Task: estimate the PBEsol result for tetragonal Al2Te4Se (I4/m).
Answer: B_0 24 GPa

Q: What does PBEsol give for Mg2Bi2AsP (C2)?
A: The B_0 is 33 GPa.

Task: estimate the PET-OMAD-S (machine-learned potential) result for orthorhombic VMg2As3 (Cmc21).
Answer: B_0 50 GPa

Q: What does PBEsol give for tetragonal AlW5 (P4/mmm)?
A: The B_0 is 265 GPa.